Computed values

intermetallic AgAl4 (R-3m, no. 166), +2% uniaxial strain along [11-20] by DFT-PBEsol → density of states within about 0.2 eV of the Fermi level 0.331 states/eV per atom, energy relative to the unstrained cell 2.613 meV/atom, uniaxial stress, positive in tension 2.336 GPa